{"compound": "Si2N2O (disilicon dinitride oxide)", "system": "PKA on the O sublattice, sinoite phase, lattice parameters c < b < a, knock-on atom bound to 2 Si, supercell of 200 atoms at 0 K, launched with 20.6 eV roughly 3° off the stretching direction of one of its bonds, 29° from head-on toward a bonded neighbour, 99° from the c axis, N atom 2.7 Å ahead and 0.5 Å off the launch line, single run", "method": "r²SCAN molecular dynamics", "PKA kinetic energy at t = 2.85 fs [eV]": 15.00, "PKA kinetic energy at t = 4.31 fs [eV]": 9.46, "PKA kinetic energy at t = 5.92 fs [eV]": 6.91, "PKA kinetic energy at t = 9.08 fs [eV]": 7.39, "PKA kinetic energy at t = 12.65 fs [eV]": 5.80, "PKA kinetic energy at t = 19.11 fs [eV]": 3.73}
{"compound": "Si (elemental silicon)", "space_group": "Fd-3m", "system": "PKA on the Si sublattice, 144-atom simulation box at 0 K, one trajectory at recoil energy 24.8 eV, 4 bonded Si neighbours, knock-on along [-1 0.03 0.54] at 40° to the direction towards one of them, Si atom 3.7 Å forward along the recoil axis and 1.1 Å off it", "method": "r²SCAN molecular dynamics", "PKA kinetic energy at t = 3.47 fs [eV]": 23.42, "PKA kinetic energy at t = 5.26 fs [eV]": 21.74, "PKA kinetic energy at t = 8.09 fs [eV]": 18.60, "PKA kinetic energy at t = 11.15 fs [eV]": 16.41, "PKA kinetic energy at t = 16.53 fs [eV]": 15.26, "PKA kinetic energy at t = 24.68 fs [eV]": 10.48}
{"compound": "GeSi", "space_group": "F-43m", "system": "PKA on the Si sublattice, one 22.6 eV recoil event along [1 1 0.17] in a 144-atom cell at 0 K, 4-fold coordinated by Ge, launched 28° from the vector to a bonded neighbour, initial line of flight passing 0.5 Å from the Si atom 3.9 Å ahead", "method": "r²SCAN molecular dynamics", "PKA kinetic energy at t = 3.64 fs [eV]": 21.03, "PKA kinetic energy at t = 5.53 fs [eV]": 18.71, "PKA kinetic energy at t = 7.56 fs [eV]": 15.21, "PKA kinetic energy at t = 11.11 fs [eV]": 10.35, "PKA kinetic energy at t = 16.4 fs [eV]": 11.71, "PKA kinetic energy at t = 25.16 fs [eV]": 10.92}
{"compound": "Al2O3", "system": "recoiling O atom, corundum structure, bonded to 4 Al, 190-atom cell at 0 K, kicked about 3° off [11-20], 24° from pointing at a bonded neighbour, on a line that passes 0.2 Å from the O atom 4.8 Å ahead, one trajectory after a recoil of 42.8 eV", "method": "r²SCAN molecular dynamics", "PKA kinetic energy at t = 28.74 fs [eV]": 3.30, "PKA kinetic energy at t = 42.77 fs [eV]": 0.31, "PKA kinetic energy at t = 61.84 fs [eV]": 0.26, "PKA kinetic energy at t = 94.38 fs [eV]": 0.29, "PKA kinetic energy at t = 138.94 fs [eV]": 0.16, "PKA kinetic energy at t = 210.92 fs [eV]": 0.16}
{"compound": "Si3N4 (trisilicon tetranitride)", "system": "PKA on the N sublattice, β-Si3N4 structure, PKA off the threefold axes with 3 Si neighbors, 182-atom supercell, 0 K, recoil direction [0.21 -0.78 0.57 1], 27° from the direction to a bonded neighbor, impact parameter 0.8 Å with the Si atom 1.5 Å ahead, single trajectory, PKA energy 24.8 eV", "method": "r²SCAN molecular dynamics", "PKA kinetic energy at t = 2.49 fs [eV]": 19.83, "PKA kinetic energy at t = 3.91 fs [eV]": 12.92, "PKA kinetic energy at t = 5.73 fs [eV]": 8.36, "PKA kinetic energy at t = 7.79 fs [eV]": 9.54, "PKA kinetic energy at t = 11.76 fs [eV]": 8.18, "PKA kinetic energy at t = 17.49 fs [eV]": 5.62}
{"compound": "MgO (magnesium monoxide)", "space_group": "Fm-3m", "system": "PKA on the O sublattice, PKA bonded to 6 Mg, 184-atom supercell, T = 0 K, recoil about 3° off [111] and 53° from the direction to a bonded neighbor, impact parameter 0.2 Å with the Mg atom 3.6 Å ahead, single trajectory at a PKA energy of 67.5 eV", "method": "r²SCAN molecular dynamics", "PKA kinetic energy at t = 313.99 fs [eV]": 0.13}
{"compound": "SiC (carborundum)", "space_group": "P63mc", "system": "PKA on the C sublattice, single 22.6 eV recoil event, 4H structure, one of the nonequivalent lattice sites, 4-fold coordinated by Si, 192-atom simulation cell, T = 0 K, initial velocity along [-0.03 -0.97 1 0.8] at 57° to a nearest-neighbor direction, aimed 1.6 Å wide of the Si atom 4.1 Å ahead", "method": "r²SCAN molecular dynamics", "PKA kinetic energy at t = 2.36 fs [eV]": 20.51, "PKA kinetic energy at t = 3.55 fs [eV]": 18.52, "PKA kinetic energy at t = 4.78 fs [eV]": 16.48, "PKA kinetic energy at t = 7.43 fs [eV]": 13.26, "PKA kinetic energy at t = 11.18 fs [eV]": 10.07, "PKA kinetic energy at t = 16.42 fs [eV]": 6.36}
{"compound": "C", "space_group": "Fd-3m", "system": "recoiling C atom, bonded to 4 C, 184-atom cell at 0 K, kicked along [-0.04 -0.73 1], 35° from pointing at a bonded neighbour, on a line that passes 0.4 Å from the C atom 2.5 Å ahead, one trajectory after a recoil of 27.1 eV", "method": "r²SCAN molecular dynamics", "PKA kinetic energy at t = 24.36 fs [eV]": 0.56, "PKA kinetic energy at t = 36.13 fs [eV]": 0.51, "PKA kinetic energy at t = 55.35 fs [eV]": 0.95, "PKA kinetic energy at t = 81.18 fs [eV]": 0.79, "PKA kinetic energy at t = 122.09 fs [eV]": 0.08, "PKA kinetic energy at t = 180.07 fs [eV]": 0.25}
{"compound": "AlN", "space_group": "P63mc", "system": "recoiling N atom, wurtzite structure, bonded to 4 Al, 192-atom cell at 0 K, kicked along [-0.79 -0.21 1 -0.34], 40° from pointing at a bonded neighbour, on a line that passes 1.2 Å from the Al atom 1.5 Å ahead, one trajectory after a recoil of 29.7 eV", "method": "r²SCAN molecular dynamics", "PKA kinetic energy at t = 2.78 fs [eV]": 25.96, "PKA kinetic energy at t = 3.91 fs [eV]": 22.57, "PKA kinetic energy at t = 5.09 fs [eV]": 19.21, "PKA kinetic energy at t = 7.7 fs [eV]": 16.10, "PKA kinetic energy at t = 11.41 fs [eV]": 14.62, "PKA kinetic energy at t = 17.85 fs [eV]": 5.45}
{"compound": "SiO2", "system": "recoiling O atom, α-quartz structure, bonded to 2 Si, 180-atom cell at 0 K, kicked along [-0.37 -0.63 1 -0.83], 23° from pointing at a bonded neighbour, on a line that passes 0.6 Å from the Si atom 1.5 Å ahead, one trajectory after a recoil of 35.7 eV", "method": "r²SCAN molecular dynamics", "PKA kinetic energy at t = 2.71 fs [eV]": 23.59, "PKA kinetic energy at t = 3.84 fs [eV]": 13.24, "PKA kinetic energy at t = 5.88 fs [eV]": 9.67, "PKA kinetic energy at t = 8.65 fs [eV]": 10.80, "PKA kinetic energy at t = 12.55 fs [eV]": 8.83, "PKA kinetic energy at t = 19 fs [eV]": 7.12}
{"compound": "Ge (germanium)", "space_group": "Fd-3m", "system": "PKA on the Ge sublattice, 144-atom simulation box at 0 K, one trajectory at recoil energy 14.3 eV, 4 bonded Ge neighbours, knock-on along [-1 -0.32 -0.49] at 54° to the direction towards one of them, Ge atom 4.7 Å forward along the recoil axis and 0.6 Å off it", "method": "r²SCAN molecular dynamics", "PKA kinetic energy at t = 58.34 fs [eV]": 3.59, "PKA kinetic energy at t = 91.8 fs [eV]": 1.39, "PKA kinetic energy at t = 133.47 fs [eV]": 0.27, "PKA kinetic energy at t = 200.97 fs [eV]": 0.26, "PKA kinetic energy at t = 298.44 fs [eV]": 0.27, "PKA kinetic energy at t = 447.39 fs [eV]": 0.06}
{"compound": "GaAs (gallium monoarsenide)", "space_group": "F-43m", "system": "PKA on the As sublattice, one 14.3 eV recoil event along [0.75 0.4 1] in a 144-atom cell at 0 K, 4-fold coordinated by Ga, launched 54° from the vector to a bonded neighbour, initial line of flight passing 1.3 Å from the As atom 3.8 Å ahead", "method": "r²SCAN molecular dynamics", "PKA kinetic energy at t = 6.74 fs [eV]": 13.56, "PKA kinetic energy at t = 8.64 fs [eV]": 13.17, "PKA kinetic energy at t = 12.54 fs [eV]": 12.28, "PKA kinetic energy at t = 18.65 fs [eV]": 11.01, "PKA kinetic energy at t = 27.3 fs [eV]": 9.75, "PKA kinetic energy at t = 41.61 fs [eV]": 6.79}